Computed values

Formula & Space group & Case & Functional & Isotropic ¹⁴N hyperfine coupling a [MHz] & Axial ¹⁴N hyperfine coupling b (A∥ = a + 2b) [MHz] & Quadrupole coupling eQVzz/h of ¹⁴N [MHz] & Net spin on the atom (in its Voronoi cell) [electrons] \\
\hline
β-Si3N4 & P63/m & Al on Si's site next to interstitial O, charge +1, spin 1, about C1 symmetry, nucleus: N with 2 Si at 1.77 to 1.78 Å and 1 Al at 1.88 Å, with the most spin & PBEsol on HSE06 geometries & 5.47 & 10.0 & 1.47 & 0.411 \\